In4AuSr [No. 51]
functional: r²SCAN
bare plasma frequency ω_pl: 4.69 eV
v_F,rms: 7.26 ×10⁵ m/s
product of resistivity and mean free path: 17.0 ×10⁻¹⁶ Ω m²
lowest free-carrier plasma energy: 4.37 eV
Drude plasma energy (maximum over directions): 4.92 eV
resistivity scaling figure of merit ρλ for the best axis: 15.9 ×10⁻¹⁶ Ω m²

PtIr2B2 [No. 139]
functional: r²SCAN
bare plasma frequency ω_pl: 6.49 eV
v_F,rms: 6.89 ×10⁵ m/s
product of resistivity and mean free path: 8.57 ×10⁻¹⁶ Ω m²
lowest free-carrier plasma energy: 1.68 eV
Drude plasma energy (maximum over directions): 7.86 eV
resistivity scaling figure of merit ρλ for the best axis: 5.88 ×10⁻¹⁶ Ω m²

SrMg4Cu2 [P42/mnm]
functional: r²SCAN
bare plasma frequency ω_pl: 5.02 eV
v_F,rms: 7.06 ×10⁵ m/s
product of resistivity and mean free path: 14.8 ×10⁻¹⁶ Ω m²
lowest free-carrier plasma energy: 4.69 eV
Drude plasma energy (maximum over directions): 5.62 eV
resistivity scaling figure of merit ρλ for the best axis: 12.7 ×10⁻¹⁶ Ω m²

PtIr2Mg3Y2La [No. 38]
functional: r²SCAN
bare plasma frequency ω_pl: 2.80 eV
v_F,rms: 3.58 ×10⁵ m/s
product of resistivity and mean free path: 24.7 ×10⁻¹⁶ Ω m²
lowest free-carrier plasma energy: 2.30 eV
Drude plasma energy (maximum over directions): 3.54 eV
resistivity scaling figure of merit ρλ for the best axis: 15.3 ×10⁻¹⁶ Ω m²

PtNiBa2O6 [No. 225]
functional: r2SCAN+U
bare plasma frequency ω_pl: 1.40 eV
v_F,rms: 1.58 ×10⁵ m/s
product of resistivity and mean free path: 43.4 ×10⁻¹⁶ Ω m²
spin polarisation of the current: -100 %

Sr3PdAg [P21/c]
functional: r²SCAN
bare plasma frequency ω_pl: 2.31 eV
v_F,rms: 3.54 ×10⁵ m/s
product of resistivity and mean free path: 35.3 ×10⁻¹⁶ Ω m²
lowest free-carrier plasma energy: 1.87 eV
Drude plasma energy (maximum over directions): 2.59 eV
resistivity scaling figure of merit ρλ for the best axis: 29.0 ×10⁻¹⁶ Ω m²

Zr2WAl3 [R-3m]
functional: r²SCAN
bare plasma frequency ω_pl: 3.62 eV
v_F,rms: 3.68 ×10⁵ m/s
product of resistivity and mean free path: 15.2 ×10⁻¹⁶ Ω m²
lowest free-carrier plasma energy: 2.81 eV
Drude plasma energy (maximum over directions): 4.85 eV
resistivity scaling figure of merit ρλ for the best axis: 9.61 ×10⁻¹⁶ Ω m²

Ni3Mg2As [No. 194]
functional: r²SCAN
bare plasma frequency ω_pl: 2.75 eV
v_F,rms: 3.39 ×10⁵ m/s
product of resistivity and mean free path: 24.1 ×10⁻¹⁶ Ω m²
lowest free-carrier plasma energy: 2.27 eV
Drude plasma energy (maximum over directions): 3.53 eV
resistivity scaling figure of merit ρλ for the best axis: 15.7 ×10⁻¹⁶ Ω m²

InRh4Nb3 [No. 51]
functional: r²SCAN
bare plasma frequency ω_pl: 2.87 eV
v_F,rms: 2.70 ×10⁵ m/s
product of resistivity and mean free path: 17.4 ×10⁻¹⁶ Ω m²
lowest free-carrier plasma energy: 2.52 eV
Drude plasma energy (maximum over directions): 3.04 eV
resistivity scaling figure of merit ρλ for the best axis: 15.3 ×10⁻¹⁶ Ω m²

AgMgSr2 [No. 123]
functional: r²SCAN
bare plasma frequency ω_pl: 4.67 eV
v_F,rms: 5.72 ×10⁵ m/s
product of resistivity and mean free path: 14.8 ×10⁻¹⁶ Ω m²
lowest free-carrier plasma energy: 4.53 eV
Drude plasma energy (maximum over directions): 4.74 eV
resistivity scaling figure of merit ρλ for the best axis: 14.2 ×10⁻¹⁶ Ω m²

YAu3Zn9 [C2/m]
functional: r²SCAN
bare plasma frequency ω_pl: 5.04 eV
v_F,rms: 6.72 ×10⁵ m/s
product of resistivity and mean free path: 14.1 ×10⁻¹⁶ Ω m²
lowest free-carrier plasma energy: 4.56 eV
Drude plasma energy (maximum over directions): 5.75 eV
resistivity scaling figure of merit ρλ for the best axis: 11.7 ×10⁻¹⁶ Ω m²

CoScY2Ca [No. 123]
functional: r²SCAN
bare plasma frequency ω_pl: 2.12 eV
v_F,rms: 2.17 ×10⁵ m/s
product of resistivity and mean free path: 27.2 ×10⁻¹⁶ Ω m²
lowest free-carrier plasma energy: 2.02 eV
Drude plasma energy (maximum over directions): 2.31 eV
resistivity scaling figure of merit ρλ for the best axis: 23.8 ×10⁻¹⁶ Ω m²

CuNdSb2 [No. 129]
functional: r²SCAN
bare plasma frequency ω_pl: 4.89 eV
v_F,rms: 8.40 ×10⁵ m/s
product of resistivity and mean free path: 20.5 ×10⁻¹⁶ Ω m²
lowest free-carrier plasma energy: 1.84 eV
Drude plasma energy (maximum over directions): 5.85 eV
resistivity scaling figure of merit ρλ for the best axis: 14.9 ×10⁻¹⁶ Ω m²

CrCoIr2 [Cmcm]
functional: r²SCAN
bare plasma frequency ω_pl: 4.65 eV
v_F,rms: 4.16 ×10⁵ m/s
product of resistivity and mean free path: 10.3 ×10⁻¹⁶ Ω m²
lowest free-carrier plasma energy: 4.33 eV
Drude plasma energy (maximum over directions): 4.97 eV
resistivity scaling figure of merit ρλ for the best axis: 8.84 ×10⁻¹⁶ Ω m²

Sr3Mg2Cu4 [C2/m]
functional: r²SCAN
bare plasma frequency ω_pl: 4.04 eV
v_F,rms: 5.49 ×10⁵ m/s
product of resistivity and mean free path: 18.2 ×10⁻¹⁶ Ω m²
lowest free-carrier plasma energy: 2.65 eV
Drude plasma energy (maximum over directions): 4.87 eV
resistivity scaling figure of merit ρλ for the best axis: 13.5 ×10⁻¹⁶ Ω m²

Cu6Au2Ge [P2/m]
functional: r²SCAN
bare plasma frequency ω_pl: 6.08 eV
v_F,rms: 8.15 ×10⁵ m/s
product of resistivity and mean free path: 11.5 ×10⁻¹⁶ Ω m²
lowest free-carrier plasma energy: 5.23 eV
Drude plasma energy (maximum over directions): 6.68 eV
resistivity scaling figure of merit ρλ for the best axis: 8.95 ×10⁻¹⁶ Ω m²

AlIr2Mg4Si [No. 187]
functional: r²SCAN
bare plasma frequency ω_pl: 5.08 eV
v_F,rms: 6.41 ×10⁵ m/s
product of resistivity and mean free path: 14.4 ×10⁻¹⁶ Ω m²
lowest free-carrier plasma energy: 1.77 eV
Drude plasma energy (maximum over directions): 6.10 eV
resistivity scaling figure of merit ρλ for the best axis: 10.5 ×10⁻¹⁶ Ω m²

NbHf2B6 [No. 191]
functional: r²SCAN
bare plasma frequency ω_pl: 6.79 eV
v_F,rms: 9.31 ×10⁵ m/s
product of resistivity and mean free path: 10.2 ×10⁻¹⁶ Ω m²
lowest free-carrier plasma energy: 6.68 eV
Drude plasma energy (maximum over directions): 6.84 eV
resistivity scaling figure of merit ρλ for the best axis: 10.1 ×10⁻¹⁶ Ω m²

ScY2Si2 [No. 127]
functional: r²SCAN
bare plasma frequency ω_pl: 2.32 eV
v_F,rms: 2.95 ×10⁵ m/s
product of resistivity and mean free path: 29.4 ×10⁻¹⁶ Ω m²
lowest free-carrier plasma energy: 2.12 eV
Drude plasma energy (maximum over directions): 2.41 eV
resistivity scaling figure of merit ρλ for the best axis: 27.2 ×10⁻¹⁶ Ω m²

WFe4Ru [F-43m]
functional: r²SCAN
bare plasma frequency ω_pl: 2.97 eV
v_F,rms: 2.08 ×10⁵ m/s
product of resistivity and mean free path: 14.8 ×10⁻¹⁶ Ω m²
spin polarisation of the current: 55 %

Nb4Ti2C3As3 [No. 15]
functional: r²SCAN
bare plasma frequency ω_pl: 3.44 eV
v_F,rms: 5.19 ×10⁵ m/s
product of resistivity and mean free path: 22.2 ×10⁻¹⁶ Ω m²
lowest free-carrier plasma energy: 3.35 eV
Drude plasma energy (maximum over directions): 3.61 eV
resistivity scaling figure of merit ρλ for the best axis: 20.6 ×10⁻¹⁶ Ω m²

Au2PtMg [No. 123]
functional: r²SCAN
bare plasma frequency ω_pl: 5.42 eV
v_F,rms: 10.5 ×10⁵ m/s
product of resistivity and mean free path: 18.1 ×10⁻¹⁶ Ω m²
lowest free-carrier plasma energy: 4.31 eV
Drude plasma energy (maximum over directions): 5.89 eV
resistivity scaling figure of merit ρλ for the best axis: 15.2 ×10⁻¹⁶ Ω m²

AlRh4 [No. 87]
functional: r²SCAN
bare plasma frequency ω_pl: 3.78 eV
v_F,rms: 2.59 ×10⁵ m/s
product of resistivity and mean free path: 9.72 ×10⁻¹⁶ Ω m²
lowest free-carrier plasma energy: 3.56 eV
Drude plasma energy (maximum over directions): 4.20 eV
resistivity scaling figure of merit ρλ for the best axis: 8.35 ×10⁻¹⁶ Ω m²

ScTiAl [P63/mmc]
functional: r²SCAN
bare plasma frequency ω_pl: 2.16 eV
v_F,rms: 2.82 ×10⁵ m/s
product of resistivity and mean free path: 31.7 ×10⁻¹⁶ Ω m²
lowest free-carrier plasma energy: 2.04 eV
Drude plasma energy (maximum over directions): 2.36 eV
resistivity scaling figure of merit ρλ for the best axis: 25.7 ×10⁻¹⁶ Ω m²